{"formula": "orthorhombic ScAl2N3", "sg": "#44", "xc": "RPA@r2SCAN", "E_f [eV per atom]": -1.5}
{"formula": "LiRhIn2", "sg": "Fm-3m", "xc": "vdW-DF", "lowest zone-centre optic mode frequency (negative when imaginary) [cm⁻¹]": 111.2}
{"formula": "tetragonal Cu4TiTe4", "sg": "#121", "xc": "TPSS", "remark": "doubtful: it includes the strain energy of another functional's geometry", "E_f [eV per atom]": -0.2}
{"formula": "trigonal Ca3SSe2", "sg": "#164", "case": "at a pressure of 0.5 GPa", "xc": "DD-RSH-CAM", "calculated Eg [eV]": 3.6}
{"formula": "hexagonal YCo3B2", "sg": "#191", "case": "at a pressure of 20 GPa", "xc": "PBEsol", "mean density of states in a window of roughly ±0.2 eV centred on EF [states/eV per atom]": 0.481}
{"formula": "monoclinic LaBS3", "sg": "#12", "xc": "PET-OMAD-S (machine-learned potential)", "E_f [eV per atom]": -1.2}
{"formula": "hexagonal MoN (molybdenum mononitride)", "sg": "#194", "case": "-0.5% axial strain in the [0001] direction", "xc": "HSE12s", "calculated Eg [eV]": 0.0, "experiment": "unstrained MoN (phase not stated): band gap 0 eV (a metal, no gap)"}
{"formula": "fergusonite lutetium niobate", "sg": "#15", "case": "+0.8% axial strain in the [100] direction", "xc": "r2SCAN", "elastic strain energy [meV atom⁻¹]": 0.265, "tension-positive uniaxial stress [GPa]": 0.869}
{"formula": "trigonal YAgS2", "sg": "#164", "xc": "PBEsol", "remark": "without LO-TO splitting", "highest-frequency Γ mode without LO–TO splitting [cm⁻¹]": 278}
{"formula": "trigonal GaAl2P2As", "sg": "#156", "xc": "r2SCAN", "lowest zone-centre optic mode frequency (negative when imaginary) [cm⁻¹]": 72.06, "isotropic average of the lattice thermal conductivity tensor at room temperature [W m⁻¹ K⁻¹]": 46.33, "lattice thermal conductivity perpendicular to the c axis at room temperature [W m⁻¹ K⁻¹]": 51.67, "κL,c(300 K) [W m⁻¹ K⁻¹]": 35.64, "direction-averaged lattice contribution to the thermal conductivity at room temperature with every element isotopically pure [W m⁻¹ K⁻¹]": 47.08}
{"formula": "hexagonal K2NaBi", "sg": "#194", "case": "under biaxial strain of -1% in the (0001) plane", "xc": "HSE06", "remark": "without LO-TO splitting", "highest-frequency Γ mode without LO–TO splitting [cm⁻¹]": 152}
{"formula": "monoclinic HgZn3Te2S2", "sg": "#8", "xc": "r2SCAN+D3(BJ)", "excess enthalpy over a mechanical mixture of Cm HgZn3S4 and Cm HgZn3Te4 [meV atom⁻¹]": 72.60}